Computed values

According to r2SCAN ΔSCF on r2SCAN+rVV10 geometries, a Cl atom (in Cl2HHfSe; bonded to Hf; one of 2 alike) of the adsorbed product of the step O-HfCl3* + H2Se → O-HfCl2(SeH)* + HCl (earlier: HfCl4 binds at O-H and loses Cl as HCl) on hydroxylated α-cristobalite SiO2(101) (single silanols, 4.9 OH/nm²) (coverage 0.61 per nm²) (remark: not checked against measurements; the product may have lower forms) has a Cl 2p3/2 binding energy minus that of Cl bonded to Hf in gaseous HfCl4 of -1.51 eV, a Cl 2p3/2 BE shift, initial-state part (reference: Cl bonded to Hf in gas-phase HfCl4) of -0.84 eV and a final-state term of ΔBE(Cl 2p3/2) vs. gas-phase HfCl4 (reference Cl bonded to Hf) of -0.67 eV.
At the RPBE ΔSCF on r2SCAN+rVV10 geometries level, a Cl atom (in C3H7ClSi; bonded to Si, and to Ru of the surface) of reacted Si(nPr)Cl3 (split into C3H7ClSi (on O and Ru) and 2 × Cl (on Ru)) on Ru(0001), with a quarter layer of O in hcp hollows (2×2) (coverage 0.99 per nm²) (remark: not checked against measurements; other products may be lower) shows a core-level Cl 2p3/2 binding-energy shift (relative to Cl bonded to Si in gaseous Si(nPr)Cl3, after adding the adsorbate-free surface's work function) of -2.27 eV.
At the r2SCAN ΔSCF on r2SCAN+rVV10 geometries level, a Cl atom (bonded to Si) of intact adsorbed Si(nPr)Cl3 on adsorbate-free Mo(110) (coverage 0.89 per nm²) (remark: not checked against measurements; at best metastable, as a reacted form is lower; the hole is probably overscreened in this small cell; a charge-transfer final state, so the main line may lie higher) shows a core-level Cl 2p3/2 binding-energy shift (relative to Cl bonded to Si in gaseous Si(nPr)Cl3, after adding the adsorbate-free surface's work function) of -0.66 eV and a final-state (screening) part of the Cl 2p3/2 shift (relative to Cl bonded to Si in gaseous Si(nPr)Cl3, after adding the adsorbate-free surface's work function) of -1.82 eV.
At the PBEsol ΔSCF on r2SCAN+rVV10 geometries level, a Cl atom (bonded to Sn; Cl-Sn 2.39 Å; one of 2 alike) of intact adsorbed SnCl4 on amorphous Al2O3 with 7.2 OH groups/nm² (coverage 0.90 per nm²) (remark: not checked against measurements; one small patch, and a learned potential made the glass; the surface is metastable, as it has a lower form) shows a Cl 2p3/2 binding energy minus that of Cl bonded to Sn in gaseous SnCl4 of -2.41 eV.